Computed values

RaMgAcTaO6 in P4_2/mmc, start: r²SCAN by G0W0@r2SCAN => lowest direct r2SCAN+G0W0 bandgap 5.78 eV, r2SCAN-based G0W0 direct–fundamental gap difference 0.00 eV
Co2Ni3Ga6 in P4/mmm by r²SCAN => atomic volume 13 Å³ per atom
CaSc2HfO6 in R3 by r²SCAN => atomic volume 12 Å³ per atom
CoFeF6 in P-1 by r2SCAN+U => heat of formation -2.4 eV atom⁻¹
norbergite-type Al3BO6 by r2SCAN+rVV10 => magnetic moment per atom 0.0 Bohr magnetons per atom
Ba2CeSnO6 in C2/m by r²SCAN => magnetic moment per atom 0.0 Bohr magnetons per atom
Cs3SbS2F4 in Pc by HSE => theoretical energy gap 2.6 eV
CuMn2AlSe4 in P-4m2 by GGA-PBE => theoretical lowest direct bandgap 1.13 eV
GdPd2Au2 in C2/m by r²SCAN => theoretical energy gap 0.0 eV
RbY2SbS5 in Cmc2_1 by the RPA on formation and cohesion (on PBEsol's orbitals) => ACFDT-RPA formation energy -1.67 eV atom⁻¹, cohesive energy E_coh from ACFDT-RPA 4.44 eV atom⁻¹
Fe5Cl14 in P-1 by r2SCAN+rVV10 => magnetic moment per atom 0.0 Bohr magnetons per atom
trirutile Cr2TeO6 by HSE => theoretical lowest direct bandgap 3.46 eV
NiAl2 in P-62m by r²SCAN => heat of formation -0.4 eV atom⁻¹
MnPd2O3 in Ama2 by r²SCAN => volumetric mass density 6.99 g/cm3, decomposition energy (negative if stable) 180 meV/atom, cohesive energy (E_coh) 4.34 eV atom⁻¹
NaSrP in P6_3/mmc by GGA-PBEsol => theoretical energy gap 0.7 eV
Th(SeO3)2 in C2/c by r²SCAN => high-frequency relative permittivity 3.62